Computed values

r2SCAN gives MnZrGeN3 (P63mc) a net magnetic moment μ of 0.00 μB/atom.